interstitial C at the (211) twin boundary in θ-CuAl2, 2.71 solute atoms per nm² / r2SCAN (remark: may include another fault beside the boundary; the solute changed the boundary's structure) / shortest C-Al distance: 2.03 Å / Bader charge of the C solute: -3.32 e / expansion normal to the boundary, relative to the clean one: 0.02 Å